Q: What does HSE06@PBE give for rhombohedral Ba2BiO6Sb?
A: The calculated Eg (direct) is 4.103 eV.

Q: What does DFT (PBEsol) give for BiGa2N3 in Imm2, no. 44?
A: The cell volume per atom is 13.8 Å³/atom.

Q: What does PBE+D3(BJ) give for Re4Se5Te3 in P3m1, no. 156?
A: The formation energy from the elements is 0.03 eV per atom.

Task: estimate the r2SCAN meta-GGA result for Sn4SiGe5 in Imm2 (-1.5% biaxial strain in the (001) plane).
Answer: calculated VBM–CBM gap 0.00 eV